At the LDA level, C5H5NO3S [P21/c] (at 6 GPa) shows a conduction-band effective mass of 1.59 m_0. At the MACE-MPA-0 (machine-learned potential) level, F7 Ga1 Rb1 Sc1 [Amm2] shows an atomic volume of 14.1 A^3/atom.